{"formula": "Cr2TaWN4", "sg": "P3, no. 143", "xc": "PET-OMat-S (machine-learned potential)", "enthalpy of formation [eV/atom]": -0.51}